1. monoclinic CdGe2SiS5 in Cm, monoclinic: PBE volume per atom 20.8 Å^3/atom